First-principles data

Formula & System & Functional & Remark & Transition level above valence band of 4H-SiC (0/-1) [eV] \\
\hline
interstitial C near the SiO$_2$/4H-SiC interfaces on both polar faces (model 3) & 0.6 Å into the amorphous SiO2 from interface 2, the C face, (000-1), of 4H-SiC against SiO2, bonded to 1 C + 1 O at charge +2, bonded to 1 C + 1 H + 2 Si at charge -2 & TASK & one site in one model; includes a wider rearrangement of the stack; the defect moves or rebonds away from this site; the same calculation in HSE06 missed its lab check & 1.99 \\